Computed values

DFT (r2SCAN) predicts that Heusler Co2GeTi has an average volume per atom of 12 Å³/atom.